Computed values

Sn substituting for Co at the Σ11 (113)[1-10] symmetric tilt grain boundary in fluorite CoSi2, one solute atom per 0.94 nm² | r2SCAN (remark: not checked against measurements) | E_seg at the most stable segregation site, relative to a substitutional site in bulk CoSi2 (negative if bound): -0.78 eV
Si-terminated CoSi2(111)/N-terminated TaN(0001) (WC type) coincidence interface with S on the Co site, interfacial solute density of one atom per 0.86 nm², 7:12 surface cells in coincidence at 10.9°, TaN side strained by -2.2% and -2.2% | PBEsol (remark: not checked against measurements; an idealized interface, with no sites tried inside the TaN; a lower structure may exist; the clean interface may be only metastable) | E_seg at the most stable segregation site, relative to a substitutional site in bulk CoSi2 (negative if bound): -0.96 eV